Compound	System	Method	Remark	Reaction energy at infinite separation of the adsorbed species [eV]
HCOOH(ads) → CHOH(ads) + O(ads) on Mo(110) at a N(CH₃)₂ precoverage of 2.7 nm⁻²	supercell area of 1.12 nm²	RPBE//rev-vdW-DF2	not checked against measurements	-1.34
the reaction HfNCl3* → HfCl3* + N* on Hf/N-terminated HfN(100)	-	RPBE//rev-vdW-DF2	this method puts whole depositions too far uphill	2.83
reaction Al(C2H5)2(Cp)* → Al(C2H5)(Cp)* + C₂H₅* on Al/Ru-terminated RuAl(110)	-	r²SCAN+rVV10//rev-vdW-DF2	this method puts whole depositions too far uphill; an adsorbate's ring lies on the surface, and has nearly left its metal; the slab's lower magnetic state isn't used	-0.30
ring-opening reaction of cyclo[CCCHCH(O)CH]* to adsorbed CHCCCHCHO over Rh(100)	-	RPBE//rev-vdW-DF2	not checked against measurements	-0.70